Calculated properties

## gas-phase reaction Ti(MeCp)Br3 → Ti(MeCp)Br2 + Br
PBE0-D3(BJ) results
initial-state Ti-Br bond length for the ligand that is lost: 2.373 Å
summed Wiberg-Mayer bond order to the departing ligand: 0.98
inverse compliance constant of the breaking bond: 174 N/m
net Bader charge on the leaving group in the reactant: -0.54 e
electronic dissociation energy to unrelaxed fragments: 342 kJ mol⁻¹